HSE06 on r²SCAN geometries run on amorphous Ga-Zn oxide (Ga:Zn = 1:2), Ga atom (bonded to 4 O at 1.83 to 1.87 Å), defect-free, quenched sample 6 (remark: such values missed their lab check; a learned potential made the glass) finished: ⁷¹Ga quadrupolar coupling constant C_Q = 15.4 MHz
GGA-PBEsol run on α-cristobalite SiO2(101) with a single-silanol density of 4.9 nm⁻², band of the O-H stretch of OH bonded to Si (one mode per cell) at the reacting site before the step O-MoOCl3* + H → O-MoOCl2* + HCl (earlier: MoOCl4 binds at O-H and loses Cl as HCl), lateral cell size 1.6 nm² finished: d_avg of the bonds involved in the stretching mode = 0.973 Å
harmonic transition-state theory on rev-vdW-DF2 run on HCOOH* → HCO* + OH* on the Rh(111) surface with 1.9 (Cp) nm⁻² preadsorbed, simulation cell of 1.57 nm² in the surface plane (remark: this method missed its lab check on clean surfaces' barriers; an adsorbed state may be short-lived) finished: lg(k_fwd/s⁻¹) at 200 °C = 8.9, lg(k_fwd/s⁻¹) at 300 °C = 9.4, lg(k_fwd/s⁻¹) at 400 °C = 9.8
GGA-PBEsol run on P42/nmc tetragonal HfO2 containing 6.25% silicon and 6.25% titanium on the metal sites, fully relaxed, single Hf28Si2Ti2O64 SQS (remark: the same calculation in r2SCAN+rVV10 missed its lab check; the polar phase is strongly distorted; the tetragonal cell is distorted, and is tetragonal only on average) finished: relative energy with respect to the ferroelectric Pca2_1 phase = -14.8 meV per formula unit
rev-vdW-DF2 run on Ni(tmeda)Cl2* + AlCl3* → Ni(tmeda)Cl* + AlCl4* on Al-terminated Ni2Al3(10-11), tmeda: tetramethylethylenediamine (remark: this method missed its lab check; the path may rise further; a much lower path may exist; only an estimate, as no saddle converged) finished: energy barrier measured from the isolated adsorbed reactants = 1.53 eV
PBEsol on HSE06 geometries run on Ge-I, Bi-vacancy complex (Bi_Ge–V_Ge), at the measured lattice, charge 0, spin 1/2, about Cs symmetry, nucleus: Bi with 3 Ge at 2.76 to 2.77 Å, part of the defect, 3.28 Å from the atom with the most spin (remark: probably depends on the cell's size; sensitive to the k-mesh) finished: ∫(ρ↑ − ρ↓) dV over the atom's Voronoi cell = 0.007 electrons
r²SCAN on HSE06 geometries run on hexagonal BN, B vacancy, at the measured lattice, charge 0, spin 1/2, about C2v symmetry, nucleus: N with 2 B at 1.41 Å, 2.76 Å from the atom with the most spin (remark: may be spin-contaminated; in a test radical the isotropic part was over 25% off the all-electron value) finished: isotropic hyperfine parameter A_iso of ¹⁴N = -78.5 MHz, ¹⁴N anisotropic hyperfine constant b (A∥ = a + 2b) = -35.1 MHz
rev-vdW-DF2//r²SCAN+rVV10 run on MgF2(110), reaction Mg* + 2 F* + 2 CF3COOH(g) → Mg vacancy + Mg(CF3COO)2(g) + 2 HF(g) at a top Mg atom (originally bonded to 5 F), 1.58 nm² cell (remark: r2SCAN+rVV10 missed its lab check on which materials etch) finished: net reaction energy per atom removed = 4.64 eV
harmonic transition-state theory on optB88-vdW//rev-vdW-DF2 run on the reaction Ru(dmbd)(CO)3* + O* → Ru(dmbd)(CO)2* + CO2* on Ru(10-15), dmbd: 2,3-dimethylbutadiene (remark: the same calculation in rev-vdW-DF2 missed its lab check on barriers; the barrier may be far too high, as the path may not begin at the reactant's lowest pose; only an estimate, as no saddle converged) finished: log10(kf/s⁻¹) at 200 °C, per site at unit coverages = -1.2, log10(kf/s⁻¹) at 300 °C, per site at unit coverages = 1.4, log10(kf/s⁻¹) at 400 °C, per site at unit coverages = 3.2
HSE run on Al2MgO4 spinel, P interstitial (remark: the guest may have taken a host atom's site; this charge state isn't settled) finished: minimum P–O interatomic distance in charge state +5 = 1.54 Å, minimum P–Al interatomic distance in charge state -3 = 2.21 Å
ωB97X-D3(BJ) run on the gas-phase protolysis HfH2Cl2 + H2 → HfH3Cl + HCl finished: length of the newly formed Hf–H bond in the first product = 1.85 Å, MBO of the newly formed Hf–H bond in product 1 = 0.97, first product's Hirshfeld charge on hafnium = 0.72 e, H-Cl distance (new bond, second product) = 1.28 Å, Mayer bond order between the newly bonded H and Cl atoms in the second product = 0.99
LAK on r²SCAN geometries run on amorphous InGaZnO4 of low density (5.53 g/cm³), O atom (bonded to 1 Ga and 3 Zn; 3.55 Å from the defect) at interstitial H (charge +1; as a hydroxyl; nearest metals Zn at 2.4 Å, Ga at 2.7 Å, Zn at 2.8 Å, Ga at 2.8 Å and Zn at 2.9 Å) (remark: such values missed their lab check; a learned potential made the glass; the sign means little, as η is near 1) finished: ¹⁷O quadrupolar coupling constant C_Q = 2.16 MHz
DD-RSH-CAM run on zinc-blende GaSb, I at the Sb position (remark: a further charge may be stable) finished: maximum stable charge state, q_max = 2 e
r²SCAN ΔSCF on r²SCAN+rVV10 geometries run on bare Ir(111), Co atom (bonded to 4 C, and to 2 Ir of the surface) of intact adsorbed dicobalt hexacarbonyl tert-butylacetylene, coverage 0.63 per nm² (remark: not checked against measurements; partly dissociated, with a bond stretched by over 18%; at best metastable, as a reacted form is lower; less sure for a transition metal in a compound) finished: core-level Co 2p3/2 binding-energy shift (relative to Co bonded to 5 C and Co in gaseous CCTBA, after adding the adsorbate-free surface's work function) = -2.50 eV, initial-state part of the Co 2p3/2 shift (relative to Co bonded to 5 C and Co in gaseous CCTBA, after adding the adsorbate-free surface's work function) = -0.27 eV, final-state (screening) part of the Co 2p3/2 shift (relative to Co bonded to 5 C and Co in gaseous CCTBA, after adding the adsorbate-free surface's work function) = -2.23 eV
ωB97X-D3(BJ) run on the gas-phase protolysis Al(CH3CH(CH3)O)(CH3)2 + CH3C(O)OH → Al(CH3C(O)O)(CH3)2 + CH3CH(CH3)OH finished: ΔrS(298 K, 1 bar) = -23.8 J/(mol K), vibrational zero-point term in ΔrH = 0.8 kJ mol⁻¹
r²SCAN on HSE06 geometries run on diamond cubic Si, Au-Fe pair (Au_Si–Fe_i), charge -1, spin 2, about Cs symmetry, nucleus: Si with 4 Si at 2.36 Å, 6.05 Å from the atom with the most spin, mean of 2 alike (remark: the ground state is unsure; the isotropic part lacks core polarization) finished: ²⁹Si isotropic hyperfine coupling constant = -6.01 MHz, axial spin-dipolar term b of the ²⁹Si A-tensor (A∥ = a_iso + 2b) = -0.62 MHz
PW6B95-D3(BJ)//ωB97X-D3(BJ) run on SiF4 + SiF2 → SiF3SiF3 (insertion, gas phase) finished: reaction enthalpy ΔHr (298 K) = -111.7 kJ mol⁻¹
HSE run on 4H-SiC (space group P63mc), Nb on Si's site, 4H polytype, charge -1, spin 1, on the quasi-cubic site of Si, about C3v symmetry, nucleus: Si with 4 C at 1.83 to 1.90 Å, 3.13 Å from the atom with the most spin, mean of 6 alike (remark: the isotropic part lacks core polarization) finished: ²⁹Si A-tensor principal component of least magnitude = -20.3 MHz, median-magnitude eigenvalue of A(²⁹Si) = -20.8 MHz, ²⁹Si principal hyperfine coupling constant of largest magnitude = -23.9 MHz
HSE06 at r²SCAN's lattice run on zinc-blende GaAs (space group F-43m), N on As's site next to a vacancy of As, charge +3, Cs symmetry, local vibrational mode: the 2nd highest of 3 finished: harmonic mode frequency ω (64-site supercell, Brillouin zone sampled at one point) = 457 cm⁻¹
HSE run on monoclinic HfO2, Mg-Cu pair (Mg_Hf–Cu_i), charge 0, spin 1/2, about C1 symmetry, nucleus: Cu with 4 O at 1.90 to 1.95 Å, 1 Mg at 2.46 Å and 1 Hf at 2.65 Å, part of the defect and with the most spin (remark: transition-metal guests' couplings missed their lab check; the orbital term is left out, and may be large) finished: dipolar ⁶³Cu hyperfine coupling A_dip (A∥ = A_iso + 2A_dip) = -265 MHz
rev-vdW-DF2 run on AlI3 adsorbed on Al/Co-terminated CoAl(110) precovered with 14.3 Al per nm², 0.91 nm² cell (remark: this method missed its lab check on clean surfaces; an adsorbate has partly split; it may split as it lands; a ligand has nearly left the adsorbed molecule) finished: adsorption energy relative to that on the clean surface (positive = destabilized) = 0.80 eV
HSE06 on r²SCAN geometries run on amorphous InZnO_x (In/Zn = 2/1), In atom (bonded to 6 O at 2.14 to 2.42 Å), quenched structure 8, no defects (remark: such values missed their lab check, which had only other elements; a learned potential made the glass) finished: nuclear quadrupole interaction constant C_Q(¹¹⁵In) = 224 MHz
DD-PBE0 on HSE06 geometries run on ordered Hf0.5Zr0.5O2 (space group Pc), Ga-W pair (Ga_Hf–W_Hf), polar orthorhombic phase, Hf and Zr in alternate (001) planes, charge 0, spin 1/2, about C1 symmetry, nucleus: Hf with 7 O at 2.02 to 2.27 Å, 3.77 Å from the atom with the most spin finished: ∫(ρ↑ − ρ↓) dV over the atom's Voronoi cell = 0.003 electrons
rev-vdW-DF2 run on reaction Hf(NH3)Cp2* → Hf(NH3)(Cp)* + (Cp)* on Hf/N-terminated HfN(100) (remark: the barrier may be far too high, as the path may not begin at the reactant's lowest pose) finished: Hf–C distance in the transition state, breaking bond = 3.20 Å, magnitude of the TS imaginary frequency with the slab atoms held fixed = 74 cm⁻¹, net Bader charge on the adsorbate in the activated complex = -0.68 e, ΔZPE‡ (forward) = -0.05 eV
HSE run on Si dangling bond (backed by three O) with added S near the interface of SiO2 on Si0.75Ge0.25(110) strained to Si, 4.3 angstroms inside the SiO2 (amorphous) from interface 2 (remark: one site in one model) finished: total spin magnetization in charge state 0 = 1 μ_B, nearest-neighbor distance of the S atom, to Si, charge state 0 = 2.084 Å, IAO atomic charge of S for the defect in charge state 0 = -0.20 e, largest atomic Hirshfeld spin population, on S, charge state 0 = 0.81 μ_B
HSE run on α-Al2O3 (space group R-3c), Hf on Al's site next to interstitial O, charge 0, spin 1/2, about C1 symmetry, nucleus: Al with 7 O at 1.88 to 2.12 Å, 1.98 Å from the atom with the most spin (remark: this charge is never the stable one; the isotropic part lacks core polarization) finished: smallest-magnitude principal value of the ²⁷Al hyperfine tensor = -25.2 MHz, intermediate-magnitude principal value of the ²⁷Al hyperfine tensor = -26.0 MHz, largest-magnitude principal value of the ²⁷Al hyperfine tensor = -28.1 MHz
DD-PBE0 run on F_i defect in amorphous In-Ga-Zn oxide, cation ratio In:Ga:Zn = 1:4:1 (remark: a learned potential made the glass; not checked against measurements; a lower hop is often missed; one hop doesn't show how mobile it is) finished: site-to-site σ of the lowest single-hop barrier, F moving in charge state -1 = 0.46 eV
r²SCAN run on Ba- and Mo-codoped o-HfO2 (Pca2₁), Ba at 3.12% and Mo at 3.12% of the cation sublattice, stress-free, one Hf30BaMoO64 SQS, monodomain, 1 = long axis, 3 = polarization direction with fluorite as the nonpolar reference (remark: not checked against measurements; functionals disagree widely) finished: effective d33,f of a film clamped by its substrate, along c = -4.75 pm/V
r²SCAN+rVV10 run on ClF3 adsorption on GaN(0001) covered by OH on 0.75 and H2O on 0.25 of the top Ga atoms, adsorbed without dissociation, 0.95/nm² (remark: the slab has an unscreened polarization field; the surface is metastable, as it has a lower form; at best metastable, as a reacted form is lower in r2SCAN+rVV10) finished: surface distortion energy = 0.88 eV, adsorbate preparation energy = 0.51 eV, adsorbate-slab interaction energy, excluding deformation energies = -2.36 eV, ΔEc,nl on adsorption (nonlocal dispersion term) = -0.23 eV, change in zero-point vibrational energy on adsorption = 0.03 eV, highest harmonic vibrational frequency of the adsorbate = 637 cm⁻¹
r²SCAN on r²SCAN+rVV10 geometries run on a free-standing (101) film of 6 cation layers cut from tetragonal (P42/nmc) ZrO2, indexed on a 3.6 × 3.6 × 5.2 Å cell, with 2 H2O taken up on each face, doped with 2 Al for Zr and 1 O vacancy per 45 Å² cell, dopants in the second cation layer (remark: not checked against measurements; includes a lasting rearrangement of the host) finished: solution energy E_sol with respect to α-alumina and monoclinic ZrO2 = 0.848 eV per Al
r²SCAN run on C diffusing along a symmetric Σ5 (210)[001] tilt boundary in BCC molybdenum (remark: this method missed its lab check) finished: energy difference between substitutional C and the most stable state of C there = 0.29 eV, relative energy of interstitial C, referenced to the most stable C state there = 0.00 eV
transition-state theory on RPBE//r²SCAN+rVV10 run on bare Ta(110) surface, reaction OMe* + H* → MeOH (ligand's removal by adsorbed hydrogen; following MeOH → OMe* + H*), 1.23 nm² slab cell (remark: not checked against measurements; the products lie above the transition state) finished: common logarithm of the reaction rate constant over the barrier (s⁻¹) at T = 100 °C = -18.4, common logarithm of the reaction rate constant over the barrier (s⁻¹) at T = 200 °C = -11.6, common logarithm of the reaction rate constant over the barrier (s⁻¹) at T = 300 °C = -7.2, common logarithm of the reaction rate constant over the barrier (s⁻¹) at T = 400 °C = -4.1